First-principles data

DFT (r2SCAN) predicts that MgCoSn2O6 (R3) has a formation energy from the elements of -1.91 eV atom⁻¹.